We ran HSE06 on Al₂NbTi₂ (space group Amm2) (remark: doubtful: it includes the strain energy of another functional's geometry) and found that its formation energy from the elements is -0.26 eV per atom.